vacant As site near the boundary between HfO2 and GaAs(110), 0.9 Å into the GaAs from interface 1, the upper (110) face of GaAs against HfO2, at a site bonded to 3 Ga + 1 Hf, Fermi level at the VBM of GaAs, against grey As by HSE06 hybrid DFT (remark: one site in one model; includes a wider rearrangement of the stack; not converged with the cell's size; not checked against measurements) -> formation energy (charge +1) 1.33 eV, formation energy (charge 0) 2.15 eV, formation energy (charge -1) 2.67 eV
a Ge dangling bond (backed by two Si and one Ge) near the interface of SiO2 on relaxed Si0.5Ge0.5(001), 0.5 Å into the Si0.5Ge0.5 from interface 2, total charge 0, reaction: Ge• + HCl → Ge-Cl + H by r2SCAN+rVV10 (remark: one path at one site in one model; not checked against measurements) -> reaction energy from separated reactants to separated products 0.95 eV
TiN(001)/monoclinic HfO2(010)/TiN(001) capacitor, Ti atom (bonded to 4 N at 2.00 to 2.09 Å, 1 F at 2.27 Å and 1 O at 2.29 Å; bonded to the added F; in the electrode's outer plane) at F on N's site (in the electrode's outer plane) in a stack by LAK ΔSCF on r2SCAN geometries (remark: atoms' shifts narrowly missed their lab check; one small model of the interface; the stack has a lower, rebuilt form) -> core-level Ti 2p binding-energy shift (relative to the same atom without the defect) -0.21 eV
single Cr atom adsorbed at the B step edge (triangular microfacet) of Cu(111) by r2SCAN+rVV10 (remark: this method missed its lab check on barriers) -> hopping barrier on the upper terrace 0.021 eV, hopping barrier along the step's foot 0.203 eV, barrier for descending the step by a hop, from its upper edge 0.535 eV, Ehrlich-Schwoebel barrier by a hop (descent saddle less terrace saddle) 0.541 eV, barrier for descending the step by exchange, from its upper edge 0.286 eV, Ehrlich-Schwoebel barrier by exchange (descent saddle less terrace saddle) 0.291 eV
F/NH-terminated β-Si3N4(0001) (6.0 F/nm², 6.0 NH/nm²), etch step (*N)2SiF2 + CHF3(g) → (*N)SiF3 + *N(CHF2) (CHF3 breaking the Si-N back bond; once the site has reacted with 1 HF; the site also has a dative bond to *NH2), 1.50 nm² surface cell by RPBE//r2SCAN+rVV10 (remark: not checked against measurements; other bonds change too) -> reaction energy (from the separated reactants to the product, at the best site found) 1.43 eV
interstitial H in amorphous In-Sn-O with an In/Sn atomic ratio of 5/1, simulation cell of 155 atoms, sample ID 2, Fermi level at the conduction band bottom, energies vs. ½H2 by r2SCAN meta-GGA (remark: a learned potential made the glass; not checked against measurements; corrected for the glass's own relaxation) -> formation energy at the most stable site (charge +1) -2.02 eV
an extra N atom in amorphous Ta50N32O18, mean over cells, at the most stable site by r2SCAN meta-GGA (remark: a most stable site has a host atom moved to another place, and a lower one may have been missed; a learned potential made the glass) -> distance from N to the nearest host atom 2.05 Å, coordination number of N 4.3
free-standing (001) slab of monoclinic (P21/c) Hf0.5Zr0.5O2 with 6 cation layers, Hf–Zr plane-alternated film, 2×1 periodicity, bare, 1 Ba_Hf and 1 V_O per cell of area 53 Å², dopants in the second cation layer on the lower-vacuum-level side of the undoped film by r2SCAN+rVV10 (remark: not checked against measurements; the k-mesh can miss a band edge) -> ionisation energy (face with the higher vacuum level before doping) 8.11 eV, ionisation energy (face with the lower vacuum level before doping) 7.28 eV, electron affinity (face with the higher vacuum level before doping) 3.81 eV, electron affinity (face with the lower vacuum level before doping) 2.99 eV, calculated band gap (counting any surface states) 4.30 eV
gas-phase formation of RhH3 and BH2Cl from RhH2Cl and BH3 via ligand exchange by ωB97X-D3(BJ) -> Rh-H distance (new bond in the first product) 1.51 Å, Rh-H Mayer bond order (new bond in the first product) 0.96, Hirshfeld charge on the Rh in the first product 0.23 e
sphalerite (zinc monosulfide), diffusion of interstitial B, path: the lowest for long-range travel, charge -1 by DFT (PBEsol) (remark: a rival form or path lies close; not checked against measurements) -> migration volume (positive if pressure raises the barrier) -0.6 Å³, slope of the migration barrier with tensile biaxial strain in the (001) plane (minimum over orientations) -80 meV/%, slope of the migration barrier with tensile biaxial strain in the (001) plane (maximum over orientations) 93 meV/%, slope of the migration barrier with tensile strain under uniaxial stress along [110] (minimum over orientations) -87 meV/%, slope of the migration barrier with tensile strain under uniaxial stress along [110] (maximum over orientations) 61 meV/%
zinc blende gallium(III) antimonide (space group No. 216), Zn-for-Ga substitution, most stable configuration of each charge state by r2SCAN meta-GGA (remark: not checked against measurements) -> isotropic principal value of the elastic dipole (positive if it expands the crystal) (charge -1, Fermi level at the valence band top) -1.1 eV
Al2O3 on InGaZnO4 (both amorphous), O atom (bonded to 1 H at 1.00 Å and 2 Ga at 1.80 to 2.00 Å; bonded to the added H; 2.4 Å into the amorphous InGaZnO4 from the interface) at an O vacancy with added 2 H (charge +4; 1.9 Å into the amorphous InGaZnO4 from the interface) in a stack by HSE06 hybrid DFT (remark: one small model of the interface; includes a wider rearrangement of the stack; atoms move off their sites; the passivant doesn't stay bonded at the defect) -> intrinsic-atomic-orbital (IAO) charge of O (ground state) -0.72 e
germanium (100)-(2×1) surface with one OH group and one hydrogen atom per dimer and the groups lined up on one side of the row, band of the Hf-O stretch of O bonded to Ge and Hf (mixed with the motion of the slab's own bonds; Ge-O stretch of O bonded to Ge and Hf; 2 modes per cell) at the reacting site after the step O-H* + Hf(NEtMe)4 → O-Hf(NEtMe)3* + HNEtMe, cell area 1.3 nm² by r2SCAN+rVV10 (remark: not checked against measurements; the product may have lower forms) -> infrared intensity (per cell, field normal to the surface) 3.8 km/mol
Pt diffusion along the coincidence interface of Cu(111) with bcc Ta(110), near-coincidence match 14:10, rotated through 10.2°, Ta layer strained in plane by 3.1% and -2.7% by r2SCAN meta-GGA (remark: this method missed its lab check; an idealized interface; may depend on the cell's width) -> migration barrier of the pair of substitutional Pt and a vacancy on Cu sites (along [-101]) 1.26 eV, migration barrier of the pair of substitutional Pt and a vacancy on Cu sites (along [1-21]) 1.26 eV
reaction Rh(CH2CHCH2)2* + O* → Rh(CH2CHCH2)* + CH2CH(CH2)O* on the Rh(100) surface by optB88-vdW//rev-vdW-DF2 (remark: the same calculation in rev-vdW-DF2 missed its lab check; only an estimate, as no saddle converged) -> activation barrier from the separately adsorbed reactants 1.05 eV
wurtzite gallium mononitride (space group No. 186), Hg-for-Ga substitution, charge +1, spin 1, about Cs symmetry, nucleus: Ga with 4 N at 1.93 to 1.94 Å, 1.94 Å from the atom with the most spin, mean of 2 alike by HSE06 hybrid DFT (remark: the isotropic part lacks core polarization) -> principal ⁶⁹Ga hyperfine value (smallest in size) -43.7 MHz, principal ⁶⁹Ga hyperfine value (middle in size) -45.4 MHz, principal ⁶⁹Ga hyperfine value (largest in size) -46.1 MHz
entrance complex for the MoBr3 + SiBrCl3 abstraction channel of the gas-phase MoBr4 + SiCl3 reaction, quartet state by PBE0-D3(BJ)//ωB97X-D3(BJ) (remark: not checked against measurements) -> enthalpy at 298 K relative to the separated reactants -58.0 kJ/mol
adlayer of N(CH3)2 on the Al-terminated (10-11) surface of Ni2Al3, surface cell area 1.21 nm² by rev-vdW-DF2 -> work function (3.3 per nm²) 2.79 eV, mean Bader charge per adsorbate (3.3 per nm²) -0.93 e, work function (4.1 per nm²) 2.90 eV, mean Bader charge per adsorbate (4.1 per nm²) -0.90 e, work function (5.0 per nm²) 2.87 eV, mean Bader charge per adsorbate (5.0 per nm²) -0.90 e
gaseous Se(NH2)2, name: diamidoselenium by G0W0@ωB97X-D3(BJ)//ωB97X-D3(BJ) -> binding energy of occupied level 1 (counted from the highest, with levels of like energy grouped) 8.9 eV, binding energy of occupied level 2 (counted from the highest, with levels of like energy grouped) 9.8 eV, binding energy of occupied level 3 (counted from the highest, with levels of like energy grouped) 11.2 eV, binding energy of occupied level 4 (counted from the highest, with levels of like energy grouped) 12.6 eV, binding energy of occupied level 5 (counted from the highest, with levels of like energy grouped) 15.5 eV, binding energy of occupied level 6 (counted from the highest, with levels of like energy grouped) 16.8 eV
Ta (space group Im-3m), free-standing 1.97 nm diameter [111] nanowire, 48 atoms per repeat, 300 K, current along the wire by RPBE on rescaled r2SCAN geometries (remark: not checked against measurements; the k-mesh may miscount a channel) -> ballistic conductance 25.9 G₀, ballistic conductance per cross-sectional area 0.649 ×10¹⁵ S/m², ratio to the bulk's ballistic conductance per area 0.384, ratio to the bulk's conductivity (at the same constant relaxation time) 0.191
WC-type tantalum(III) nitride, diffusion of the As(N)-v(N) complex, path: the lowest for long-range travel within one plane by DFT (PBEsol) (remark: a rival form or path lies close; a doubtful electronic state; not checked against measurements) -> migration barrier at a hydrostatic volume change of -1.5% 4.807 eV, migration barrier at a hydrostatic volume change of +1.5% 4.708 eV, migration barrier at -2% biaxial strain in the (001) plane 4.881 eV, migration barrier at +2% biaxial strain in the (001) plane 4.566 eV, migration barrier at -1% strain under uniaxial stress along [100] in the most favourable orientation 4.703 eV, migration barrier at +1% strain under uniaxial stress along [100] in the most favourable orientation 4.689 eV
ordered Hf0.5Zr0.5O2 (space group No. 7), H interstitial adjacent to a F-for-O substitution, on the O sublattice with 1 Hf and 2 Zr neighbours, average bond length 2.11 Å, total magnetization 0 μB for q = +2 and 1 μB for q = +1 by DD-r2SCAN (remark: one charge is never the lowest (negative U); the pair isn't bound at some charges; the host also self-traps holes; such values missed their lab check) -> emission width at 0 K (hole capture at charge +1) 0.57 eV
(-111) face of β-ZrF4, ligand transfer F* + Zn(CH3)2 → CH3* + ZnF(CH3), which hands CH3 to a top Zr atom (originally bonded to 6 F), 1.80 nm² surface cell by transition-state theory on HSE06-D3(BJ)//r2SCAN+rVV10 (remark: r2SCAN+rVV10 missed its lab check on barriers; the products lie above the transition state) -> log10 of the rate of crossing the barrier in s⁻¹ (from the gas at 1 Torr, per free site, 150 °C) -1.8, log10 of the rate of crossing the barrier in s⁻¹ (from the gas at 1 Torr, per free site, 250 °C) -1.2, log10 of the rate of crossing the barrier in s⁻¹ (from the gas at 1 Torr, per free site, 350 °C) -0.8, log10 of the rate constant of crossing the barrier in s⁻¹ (from the adsorbed state, 150 °C) 2.7, log10 of the rate constant of crossing the barrier in s⁻¹ (from the adsorbed state, 250 °C) 4.4, log10 of the rate constant of crossing the barrier in s⁻¹ (from the adsorbed state, 350 °C) 5.5
F-43m SiGe containing 3.7×10²⁰ cm⁻³ of Tl_Si defects (1.56% of Si sites), ordered alloy, periodic array of neutral dopants, at the undoped r2SCAN lattice, no spin-orbit coupling by TASK on r2SCAN geometries (remark: the same calculation in HSE06 missed its lab check) -> optical effective mass of the holes 0.305 m_e, unscreened plasma energy 1.29 eV